DFT results

Fr3HI2 [P-3m1] / PET-MAD-S 1.6+D3(BJ) (machine-learned potential) (remark: without LO-TO splitting) / top optical phonon 342 cm⁻¹
ZrSiTe, sheet, +2% uniaxial strain along a shortest lattice vector / CHGNet 0.3.0 (machine-learned potential) (remark: without LO-TO splitting) / top optical phonon 293 cm⁻¹